DFT results

Pb3Sn2S4Se (space group I4mm), (100) surface, 8.3 Å film
functional: HSE06 hybrid DFT
E_vac − E_VBM: 4.56 eV

trigonal Si5C3(11-20) surface (space group P3m1), 4.8 Å thin film
functional: MS-PBEl
E_vac − E_VBM: 4.53 eV

InSb3S6 (space group Cmc21), sheet, 1 layer
functional: r2SCAN+D3(BJ)
E_vac − E_VBM: 6.10 eV

Pb3SnSSe3 (space group Cm), (010) surface, 8.5 Å film
functional: r2SCAN meta-GGA
E_vac − E_VBM: 4.66 eV

trigonal Hf2CN4(10-11) surface (space group P-3m1), 11.3 Å thin film
functional: rMS-RPBEl
E_vac − E_VBM: 5.40 eV

monoclinic LiTlCl4 (space group C2/m), freestanding sheet, 1L
functional: TASK
E_vac − E_VBM: 8.68 eV

ZrBrCl, freestanding sheet
functional: HSE06 hybrid DFT
remark: doubtful
E_vac − E_VBM: 4.34 eV

triclinic Li5CuO4(100) surface (space group P-1), 6.6 Å thin film
functional: DFT (PBEsol)
E_vac − E_VBM: 4.22 eV

SrSeO4 (space group P21/c), (001) surface, 10.4 Å film
functional: r2SCAN meta-GGA
E_vac − E_VBM: 7.73 eV

MgGaAs (space group C2), (100) surface, 3.7 Å film
functional: r2SCAN meta-GGA
E_vac − E_VBM: 4.43 eV

triclinic InSb3S2Te4 (space group P1), freestanding sheet, 1L
functional: HSE06+D3(BJ)
E_vac − E_VBM: 5.80 eV

tetragonal GaAs(100) surface (space group P42/mnm), 17.3 Å thin film
functional: HSEsol
E_vac − E_VBM: 5.52 eV
experiment: GaAs (F-43m): ionisation energy 5.4 eV (single crystal, (100) face, 298 K, photoemission yield spectroscopy)

K5HBr4 (space group I4/mmm), (001) surface, 16.0 Å film
functional: r2SCAN meta-GGA
E_vac − E_VBM: 4.58 eV

orthorhombic BaTeI(010) surface (space group Immm), 9.7 Å thin film
functional: r2SCAN meta-GGA
E_vac − E_VBM: 4.87 eV

MgGa2SiN4 (space group I-42m), (100) surface, 4.5 Å film
functional: HSE06 hybrid DFT
E_vac − E_VBM: 6.16 eV

monoclinic Pb2SeO4F2(110) surface (space group C2/c), 8.7 Å thin film
functional: r2SCAN+rVV10
E_vac − E_VBM: 6.18 eV